r2SCAN+rVV10 gives BiCdCl6K (#163) a 3p-projected electron count per K site in the occupied bands of 6.0, a band center ε_3p − E_VBM of occupied K states of -11.32 eV, a 6s-projected electron count per Bi site in the occupied bands of 2.0, a band center ε_6s − E_VBM of occupied Bi states of -8.58 eV, a 6p-projected electron count per Bi site in the occupied bands of 1.8 and a 4d-projected electron count per Cd site in the occupied bands of 10.

DFT-r2SCAN predicts that ScNiSi (Pnma) has a heat of formation of -0.9 eV atom⁻¹.